Simulation summary

crystal & symmetry & theory & calculated density [g/cm3] & energy relative to competing phases [meV/atom] & cohesive energy per atom [eV/atom] & N(E_F) [per eV per atom] \\
\hline
W4BeB4 & C2/m & r2SCAN meta-GGA & 14.44 & 20 & 7.06 & 0.36 \\